First-principles data

CuRhYLa [#216] | DFT (PBEsol) | C44: 19.50 GPa | Poisson's ratio (Voigt–Reuss–Hill average): 0.376 | polycrystalline longitudinal elastic wave velocity vl: 3.909 km s⁻¹ | vt (polycrystal): 1.744 km s⁻¹ | Debye temperature from elastic constants: 211.7 K
Fe2MnF8 [#121] | HSE06 hybrid DFT (remark: not the ground state) | net magnetization: 1.4 μ_B/atom
NbCaB4, (11-20) film, around 8 Å in thickness | DFT (PBEsol) | density of states within about 0.2 eV of the Fermi energy: 0.411 states/eV per atom
Sn3Ge8Si [#25], P dopant on a Sn site (PSn) (next to 2 Si and 2 Sn), 1-in-12 replacement | PET-OMAD-S (machine-learned potential) | ΔE_sub: -0.1 eV